First-principles data

clean W(110) surface, reaction HfCp2Me2 → Hf(C5H5)2Me* + Me* (HfCp2Me2 = bis(cyclopentadienyl)dimethylhafnium) at a full inhibitor layer of butanethiol (bound by BuSH → C4H9S* + ½ H2; 6.1 per nm²), 1.48 nm² supercell, gas pressure 10 Pa | transition-state theory on rev-vdW-DF2//r2SCAN+rVV10 (remark: not checked against measurements; a surface atom is drawn up, over an unknown barrier; from a constrained structure, not a true saddle; the final products' energy is unknown; with estimated vibrations) | log10 of the net rate per site in s⁻¹ at 150 °C, for this reaction in the absence of competing ones -98.6 | log10 of the net rate per site in s⁻¹ at 250 °C, for this reaction in the absence of competing ones -80.5 | log10 of the net rate per site in s⁻¹ at 350 °C, for this reaction in the absence of competing ones -68.2
F-terminated amorphous HfO<sub>2</sub> (6.7 F nm⁻²), reaction MoCl5 → MoCl4* + Cl* at a full inhibitor layer of butanethiol (bound by BuSH + F* → C4H9S* + HF; 4.2 per nm²), less one molecule per cell,, 1.19 nm² supercell, gas pressure 10 Pa | transition-state theory on optB88-vdW//r2SCAN+rVV10 (remark: not checked against measurements; in the adsorbed product the ligand only bridges to the surface; one patch of a glass that a learned potential made; the product can fall back, so it assumes a further step that takes 1 s; the slab has a lower form; with estimated vibrations) | log10 of the net rate per site in s⁻¹ at 250 °C, for this reaction in the absence of competing ones -9.4 | log10 of the net rate per site in s⁻¹ at 400 °C, for this reaction in the absence of competing ones -10.3 | log10 of the net rate per site in s⁻¹ at 550 °C, for this reaction in the absence of competing ones -10.8
OH-terminated amorphous SiO<sub>2</sub> (4.1 OH nm⁻²), reaction O-H* + MoO2Cl2 → O-MoO2Cl* + HCl at a full inhibitor layer of phenylphosphonic acid (bound by PhPO3H2 + OH* → PC6H6O3* + H2O; 3.4 per nm²), 1.45 nm² supercell, gas pressure 10 Pa | transition-state theory on rev-vdW-DF2//r2SCAN+rVV10 (remark: not checked against measurements; a higher saddle may lie on the way; a surface atom is drawn up, over an unknown barrier; an unconfirmed saddle; one patch of a glass that a learned potential made; the slab has a lower form; with estimated vibrations) | log10 of the net rate per site in s⁻¹ at 250 °C, for this reaction in the absence of competing ones -16.1 | log10 of the net rate per site in s⁻¹ at 400 °C, for this reaction in the absence of competing ones -12.7 | log10 of the net rate per site in s⁻¹ at 550 °C, for this reaction in the absence of competing ones -10.5
bare Cu(111), reaction HfCl4 → HfCl3* + Cl* at a full inhibitor layer of butyltrihydroxysilane (bound by Si(nBu)(OH)3 → SiC4H11O3* + ½ H2; 5.4 per nm²), 1.48 nm² cell, gas at 10 Pa | transition-state theory on optB88-vdW//r2SCAN+rVV10 (remark: not checked against measurements; from a constrained structure, not a true saddle; includes a rearrangement of the surface; other bonds change too; the product can fall back, so it assumes a further step that takes 1 s; the reference layer relaxed to a lower form; the top may be a constrained point on the way into the layer; with estimated vibrations) | log10 of the net rate per site in s⁻¹ at 150 °C, for this reaction in the absence of competing ones -18.5 | log10 of the net rate per site in s⁻¹ at 250 °C, for this reaction in the absence of competing ones -17.2 | log10 of the net rate per site in s⁻¹ at 350 °C, for this reaction in the absence of competing ones -16.4
bare Ru(0001), reaction [C6H6N]* + Si(OH)(OtBu)3 → OH* + [C6H6N]Si(OtBu)3* (Si(OH)(OtBu)3 = tris(tert-butoxy)(hydroxy)silane) at a full inhibitor layer of aniline (bound by aniline → C6H6N* + ½ H2; 1.9 per nm²), 1.57 nm² cell, gas at 10 Pa | transition-state theory on r2SCAN+rVV10 (remark: not checked against measurements; an unconfirmed saddle; the product can fall back, so it assumes a further step that takes 1 s; with estimated vibrations) | log10 of the net rate per site in s⁻¹ at 150 °C, for this reaction in the absence of competing ones -8.8 | log10 of the net rate per site in s⁻¹ at 250 °C, for this reaction in the absence of competing ones -8.7 | log10 of the net rate per site in s⁻¹ at 350 °C, for this reaction in the absence of competing ones -9.8
clean TiN(100) surface, reaction Mn(EtCp)2 → Mn(EtCp)* + EtCp* (Mn(EtCp)2 = bis(ethylcyclopentadienyl)manganese), 1.16 nm² supercell, gas pressure 10 Pa | transition-state theory on optB88-vdW//r2SCAN+rVV10 (remark: r2SCAN+rVV10 missed its lab check on sticking probabilities; a higher saddle may lie on the way; a lower path may exist; a structure isn't fully relaxed; crowded by its periodic images; the adsorbed molecule has a nearly broken bond; the gas's spin state is unsure; the product can fall back, so it assumes a further step that takes 1 s) | log10 of the net rate per site in s⁻¹ at 150 °C, for this reaction in the absence of competing ones 4.2 | log10 of the net rate per site in s⁻¹ at 250 °C, for this reaction in the absence of competing ones 4.2 | log10 of the net rate per site in s⁻¹ at 350 °C, for this reaction in the absence of competing ones 4.1 | log10 of the net rate per site in s⁻¹ at 450 °C, for this reaction in the absence of competing ones 4.1